Computed values

Calculations on amorphous 55In2O3-23.3SnO2-21.7WO3 (mol%) with r2SCAN with HSE06's shift (remark: a learned potential made the glass) yield a calculated Tauc gap of 2.94 eV and a refractive index at 633 nm of 2.103. Calculations on amorphous 45.2La2O3-28.7Nb2O5-26.1HfO2 (mol%) with r2SCAN with HSE06's shift (remark: a learned potential made the glass) yield a calculated Tauc gap of 4.64 eV and a refractive index at 633 nm of 2.082. Calculations on amorphous 88.7Ta2O5-11.3SiO2 (mol%) with r2SCAN with HSE06's shift (remark: a learned potential made the glass) yield a calculated Tauc gap of 4.71 eV and a refractive index at 633 nm of 2.059. Calculations on amorphous 42.3Ta2O5-33.8ZrO2-11.5Al2O3-12.3SiO2 (mol%) with r2SCAN with HSE06's shift (remark: a learned potential made the glass) yield a calculated Tauc gap of 4.82 eV and a refractive index at 633 nm of 2.016.